At the r²SCAN level, YFeCo3B (P6/mmm) shows a B0 of 162 GPa.

According to r²SCAN, Mg2FeAlPO3 (P4/nmm) has a volume of 11.2 Å^3/atom.